Calculated properties

PbNbF6(001) surface (Fm-3m, #225), film thickness 8.8 Å | r²SCAN | surface energy γ: 0.11 J/m2
Hf2AgCu (P4mm), (110) surface, 14.1 Å film | GGA-PBEsol | surface energy γ: 1.88 J/m2
Ti7Rh(010) surface (Immm, #71), film thickness 11.2 Å | MACE-MPA-0 (machine-learned potential) | surface energy γ: 1.80 J/m2
manganese(0001) surface (P6_3/mmc, #194), film thickness 9.9 Å | GGA-PBEsol | surface energy γ: 3.15 J/m2
Sc4AgZn(110) surface (P4/mmm, #123), film thickness 4.6 Å | mBEEF (remark: doubtful: it includes the strain energy of another functional's geometry) | surface energy γ: 1.07 J/m2
LaCuZnGa2(100) surface (I-4m2, #119), film thickness 6.4 Å | BEEF-vdW (remark: doubtful: it includes the strain energy of another functional's geometry) | surface energy γ: 1.18 J/m2
ordered In0.6Al0.4P0.8Sb0.2(11-20) surface (R3m, #160), film thickness 6.2 Å | GGA-PBEsol | surface energy γ: 0.72 J/m2
Y6In3O2(101) surface (I4/mmm, #139), film thickness 9.1 Å | r²SCAN+rVV10 | surface energy γ: 1.19 J/m2
β-TiCu4(100) surface, film thickness 8.9 Å | vdW-DF3-opt1 (remark: doubtful: it includes the strain energy of another functional's geometry) | surface energy γ: 2.04 J/m2
ZrTiPdIn(110) surface (P4mm, #99), film thickness 12.8 Å | HSE (remark: doubtful: it includes the strain energy of another functional's geometry) | surface energy γ: 1.37 J/m2
Ti3B4(010) surface (Immm, #71), film thickness 4.8 Å | GGA-PBEsol | surface energy γ: 3.89 J/m2
YbFe4Ge2(100) surface (P4_2/mnm, #136), film thickness 10.6 Å | SevenNet-l3i5 (machine-learned potential) | surface energy γ: 0.86 J/m2